Calculated properties

formula & space group & case & theory & remark & result \\
\hline
tetragonal (P42/nmc) ZrO2 with Sc on 3.12% of the cation sites and V on 3.12% of the cation sites & - & stress-free, one quasi-random Zr30ScVO64 cell & DFT (PBEsol) & the same calculation in r2SCAN+rVV10 missed its lab check & ΔE relative to the polar Pca2_1 phase 3.2 meV per formula unit \\
tetragonal PbTiO3 & P4mm, no. 99 & Ar(i) center & DD-RSH-CAM & the carriers may be the host's own; a lower state may be missing; the guest may have taken a host atom's site; this method missed its lab check on levels & zero-phonon energy for electron capture at a centre of charge +3 3.16 eV; E_rel (e⁻ capture at q = +3) 0.96 eV; emission peak energy for radiative electron capture in charge state +3 2.20 eV; PL band width W(300 K) for electron capture by the +3 state 0.73 eV \\
MoC & P-6m2, no. 187 & Cr diffusion by exchange with a vacancy, on Mo's site, paired with a vacancy of Mo & DFT (r2SCAN) & not checked against measurements & solute–vacancy binding enthalpy at 0 K (positive when the pair is bound) 0.06 eV \\
rhombohedral perovskite LaAlO3 & - & Ca(La)-Ca(La), in its lowest form at each charge & DD-r2SCAN & rough, as the host's stress is far from linear; not checked against measurements & lowest principal elastic dipole moment at charge 0 (positive sign: defect expands the lattice) -8.7 eV; middle principal value of the elastic dipole tensor Pij at q = 0 (positive = expands the crystal) 2.2 eV; P1 in the 0 charge state (elastic dipole principal values ordered P1 ≥ P2 ≥ P3, positive for dilatation of the crystal) 3.3 eV \\
BF3 on aminated m-HfO2(001) (3.8 bridging NH2 and 3.8 bridging OH per nm²) & - & coverage 0.95 per nm², intact & HSE06-D3//r2SCAN+rVV10 & not checked against measurements; the surface is metastable, as it has a lower form & adsorption energy, negative when adsorption is favourable -1.60 eV \\
ordered AlSb0.75As0.25 & P-43m, no. 215 & Sn(Sb) center, an ordered alloy & hybrid DFT (HSE06) & not checked against measurements & lowest stable defect charge state -1 e \\
initially bare Ag(111), after adsorbing 1.2 H per nm² & - & 0.86 nm² cell & r2SCAN+rVV10 & - & average Bader charge, before surface modification, on surface Ag atoms that receive 1 added H -0.02 e; final-state mean Bader charge of surface silver bonded to 1 added H 0.07 e; pre-modification average Ag–Ag back-bond distance (bonds that remain unbroken) at surface Ag sites that bind 1 added H 2.882 Å; mean Ag–Ag back-bond length after modification, intact back bonds of surface Ag bonded to 1 added H 2.901 Å \\
yttrium aluminum garnet (Y3Al5O12) & - & Nb(Y) center & r2SCAN with HSE06 band edges & such peaks were too low in GaN & emission peak energy for radiative electron capture in charge state +2 2.50 eV \\
zinc-blende BAs & - & Y(B) center, charge +2, Y relaxed off the site, no free-carrier scattering, 1e20 defects/cm³ & HSE06 (partly with r2SCAN force constants) + T-matrix and Boltzmann transport & the same calculation in r2SCAN missed its lab check on dopants that give free carriers; rough, as its electronic state depends on the k-points; the force constants are rough & phonon thermal conductivity at 300 K with mean free paths limited to 20 nm by boundary scattering 15.2 W/mK; phonon thermal conductivity at 300 K with mean free paths limited to 100 nm by boundary scattering 30.4 W/mK; phonon thermal conductivity at 300 K with mean free paths limited to 1000 nm by boundary scattering 44.7 W/mK \\
amorphous In-Ga-Zn oxide (In:Ga:Zn = 1:3:2) & - & O atom (bonded to 2 Ga and 1 Zn; 3.91 Å from the defect) at interstitial H (charge -1; as a hydroxyl; nearest metals Ga at 2.5 Å, Zn at 2.5 Å, Zn at 2.6 Å, Ga at 2.7 Å and In at 2.9 Å) & DFT (r2SCAN) & such values missed their lab check; a learned potential made the glass; metals trap two of the electrons, and in HSE06 such forms are almost never as stable as charge +1; includes a lasting rearrangement of the glass & electric quadrupole coupling constant C_Q of the O-17 nucleus 4.54 MHz; quadrupole asymmetry parameter η 0.41 \\
B1-phase Al0.75Sc0.25N with Mg occupying 8.33% and Si occupying 8.33% of cation sites & - & stress-free, one quasi-random Al28Sc12Si4Mg4N48 cell & DFT-LDA & the same calculation in r2SCAN+rVV10 missed its lab check & energy relative to the wurtzite-type (B4) structure 87.1 meV per formula unit \\
Si0.5Ge0.5(100) with every dimer's Si capped by OH and its Ge by H, the OH groups on alternate sides of the row & - & band of the antisymmetric C-H stretch of CH3 bonded to N (the lower in wavenumber of 2 such; 8 modes per cell) at the reacting site after the step O-H* + Hf(NMe2)4 → O-Hf(NMe2)3* + HNMe2, 1.2 nm² cell & r2SCAN+rVV10 & one random arrangement of the alloy; the product may have lower forms & avg. bond length (stretching bonds) 1.101 Å; longitudinal Cartesian force constant between the bonded atoms 27.5 eV/Å² \\
a-Ga-Zn-O (cation ratio Ga:Zn = 5:1) & - & O atom (bonded to 2 Ga and 1 Zn; 3.65 Å from the defect) at an O vacancy (charge +2; the missing O was bonded to 2 Ga and 2 Zn; nearest metals Ga at 2.2 Å, Ga at 2.4 Å, Zn at 2.5 Å, Zn at 2.8 Å and Ga at 3.4 Å) & HSE06 on r2SCAN geometries & such values missed their lab check; a learned potential made the glass & electric quadrupole coupling constant C_Q of the O-17 nucleus 5.59 MHz \\
Ru-doped 2H-MoS2 (P63/mmc) with 4.17% of Mo sites substituted (7.7×10²⁰ cm⁻³) & - & bulk layered crystal, periodic array of neutral dopants, at the undoped r2SCAN+rVV10 lattice, site symmetry mm2, no spin-orbit coupling & TASK on r2SCAN+rVV10 geometries & not checked against measurements; the band edge that is followed isn't the host's outermost in this method & calculated host Eg without dopants 1.226 eV \\
amorphous In-Ga oxide (In:Ga = 2:1) & - & O atom (bonded to 3 In; 3.87 Å from the defect) at an O vacancy (charge +2; the missing O was bonded to 2 In and 1 Ga; nearest metals Ga at 2.6 Å, In at 2.6 Å, In at 2.8 Å, In at 3.2 Å and In at 3.4 Å) & HSE06 on r2SCAN geometries & such values missed their lab check; a learned potential made the glass; includes a lasting rearrangement of the glass & electric quadrupole coupling constant C_Q of the O-17 nucleus 6.40 MHz \\
PtAl2 & Fm-3m, no. 225 & Be(Pt) center & RPBE on r2SCAN geometries & not checked against measurements & solution energy of Be relative to bulk Be and bulk Pt 2.67 eV \\